Calculated properties

orthorhombic TlCu2O2 (No. 74) by HSE06+D3 → highest magnetic moment on any atom 0.69 μB, saturation magnetic polarisation Js 0.16 T, min(E_non-FM) − EFM 3 meV per magnetic atom
rhombohedral holmium oxide (No. 167) by optB86b-vdW (remark: 4f levels left out) → theoretical band gap Eg 4.3 eV; vs experimental value: Ho2O3 (Ia-3): band gap = 5.42 eV